{"formula": "Pu₂Na₂O₇", "sg": "C2/m", "xc": "r2SCAN+U", "hull distance [meV per atom]": 0.0, "calculated density [g/cc]": 6.83}
{"formula": "Sc₁₀Ge₃Bi₃", "sg": "P-62m", "xc": "r²SCAN", "mean Bader effective charge QB of Sc [e]": 1.27, "mean Bader effective charge QB of Ge [e]": -2.26, "mean Bader effective charge QB of Bi [e]": -1.98}
{"formula": "Th2(BO4)(PO4)", "sg": "P21/c", "xc": "r²SCAN", "mean atoms-in-molecules (AIM) basin volume for Th [Å^3]": 17.0, "mean atoms-in-molecules (AIM) basin volume for B [Å^3]": 1.1, "mean atoms-in-molecules (AIM) basin volume for P [Å^3]": 2.6, "mean atoms-in-molecules (AIM) basin volume for O [Å^3]": 12.3}
{"formula": "Y2Ag3ScTe6", "sg": "C2/m", "xc": "r2SCAN+rVV10", "E_f [eV/atom]": -0.97}
{"formula": "dhcp Pr", "xc": "r²SCAN", "lightness (L*)": 84, "a* (CIELAB colour)": 0.00, "color parameter b*": -1, "CIE 1976 a,b chroma": 1}
{"formula": "V3Br8", "sg": "R-3m", "xc": "r2SCAN+U+rVV10", "intraband plasma frequency [eV]": 0.68, "vF,rms [×10⁵ m/s]": 0.86, "ρ·λ [×10⁻¹⁶ Ω m²]": 102, "minimum plasma frequency [eV]": 0.06, "ħω_p (max) [eV]": 0.84, "ρλ along the most favorable axis [×10⁻¹⁶ Ω m²]": 68.8}
{"formula": "AlTiGe", "sg": "Cmcm", "xc": "r²SCAN", "ε′(633 nm)": 9.3, "optical dielectric constant (imaginary part, 633 nm)": 26}
{"formula": "Fe₂CoKCl₈", "sg": "P1", "xc": "r2SCAN+U+rVV10", "average electron effective mass [m_0]": 15.00}
{"formula": "NiZr₂As₂", "sg": "P6₃/mmc", "xc": "r²SCAN", "bulk modulus B0 [GPa]": 147}
{"formula": "ZnIrNiHf", "sg": "I-4m2", "case": "Ir-193 Mossbauer data", "xc": "r²SCAN", "isomer shift (IS) at the Ir site relative to Ir metal [mm/s]": 0.87}
{"formula": "Hg3Te2Br2", "sg": "I213", "xc": "r2SCAN+rVV10 shifted to the HSE06 gap", "long-wavelength refractive index": 2.63, "optical permittivity ε_opt": 6.90, "refractive index at 589 nm": 2.89, "energy at which direct absorption first reaches 1 per micrometre [eV]": 2.82, "calculated optical absorption onset relative to Eg [eV]": 0.27, "energy at which direct absorption first reaches 10 per micrometre [eV]": 3.15}
{"formula": "MnNiTe₃", "sg": "R-3", "xc": "r²SCAN", "net spin moment [μB/atom]": 0.00}
{"formula": "La₂O₂Te", "sg": "P6₃/mmc", "xc": "r2SCAN shifted to the HSE06 gap", "calculated optical absorption onset relative to Eg [eV]": 0.40, "energy at which direct absorption first reaches 10 per micrometre [eV]": 3.26, "α_dir(589 nm) [per μm]": 0.18, "ideal solar cell efficiency for a 0.5 μm thick absorber with direct absorption only [%]": 13.3}
{"formula": "Ga₂RhZr₂", "sg": "C2/m", "xc": "r²SCAN", "4d orbital population per Zr atom (occupied states)": 2.9, "centroid of the occupied Zr 4d PDOS (EF = 0) [eV]": -1.84, "4d orbital population per Rh atom (occupied states)": 8.3, "centroid of the occupied Rh 4d PDOS (EF = 0) [eV]": -2.81, "4s orbital population per Ga atom (occupied states)": 1.1, "centroid of the occupied Ga 4s PDOS (EF = 0) [eV]": -6.83}
{"formula": "Cr₂GaKO₈", "sg": "P-3", "xc": "r²SCAN", "energy separation ΔE to the next valence band [eV]": 0.00}
{"formula": "Sn₂MgY₆S₁₄", "sg": "P3", "xc": "r2SCAN + SOC", "valence-band spin-splitting energy [meV]": 37, "energy separation of the spin-split conduction bands [meV]": 1}
{"formula": "C16H20AuN4NaO4S6", "sg": "P-1", "xc": "r2SCAN+rVV10", "sodium electric field gradient (Vzz) [×10²¹ V/m²]": 0.50, "electric field gradient asymmetry η at the sodium nucleus": 0.79, "magnitude of CQ(Na) [MHz]": 1.25, "highest nuclear quadrupole resonance frequency of sodium [MHz]": 0.685}
{"formula": "AgNi₂Hf₂", "sg": "P4/mbm", "xc": "r²SCAN", "optical absorption per unit volume of a small spherical particle in water between 400 and 700 nm [μm²/μm³]": 15, "optical absorption per unit volume of a small spherical particle in water between 700 and 1350 nm [μm²/μm³]": 6.8}
{"formula": "RaSrEuBiO6", "sg": "P-1", "xc": "r²SCAN", "absolute local spin moment on Eu including SOC [μ_B]": 5.88, "net spin moment with SOC [μB per formula unit]": 5.97}
{"formula": "Sn₂In₃Ag₄", "sg": "C2/m", "xc": "r²SCAN", "mean atoms-in-molecules (AIM) basin volume for Ag [Å^3]": 21.4, "mean atoms-in-molecules (AIM) basin volume for In [Å^3]": 23.6, "mean atoms-in-molecules (AIM) basin volume for Sn [Å^3]": 25.8}
{"formula": "Sr₅B₃O₉Br", "sg": "C222₁", "xc": "r²SCAN", "pressure coefficient of the band gap dE_g/dP [meV/GPa]": 65.9, "calculated volume deformation potential of the band gap aV [eV]": -4.98, "calculated volume deformation potential of the minimum direct band gap [eV]": -5.32, "hydrostatic bulk modulus [GPa]": 75.4}
{"formula": "C5H7ClNO4PZn", "sg": "P21/c", "xc": "r2SCAN+rVV10", "mean Bader effective charge QB of Cl [e]": -0.70}
{"formula": "InCu₅La₁₂", "sg": "Immm", "xc": "r²SCAN", "product of resistivity and electron mean free path along the least favourable axis [×10⁻¹⁶ Ω m²]": 33.2, "spin polarization of the current [%]": -2}
{"formula": "Zn₃Au₂Pt", "sg": "C2/c", "xc": "r²SCAN", "electronic DOS at the Fermi energy [per eV per atom]": 0.29}